Simulation summary

* amorphous Ga-Zn oxide (Ga:Zn = 1:1), Zn atom (bonded to 4 O at 1.89 to 2.12 Å), defect-free, quenched sample 2: r2SCAN with semicore states (remark: such values missed their lab check; a learned potential made the glass) ⁶⁷Zn C_Q -18.3 MHz
* In-Ga-Zn oxide (amorphous, 2:1:3 metal atomic ratio), Zn atom (bonded to 4 O; 3.08 Å from the defect) at interstitial H (charge -1; as H on metal; nearest metals In at 1.7 Å, Ga at 2.6 Å, Zn at 2.7 Å, Ga at 2.8 Å and Zn at 3.1 Å): LAK on r2SCAN geometries (remark: such values missed their lab check; a learned potential made the glass; usually not the lowest form at this charge; includes a lasting rearrangement of the glass) ⁶⁷Zn C_Q 29.6 MHz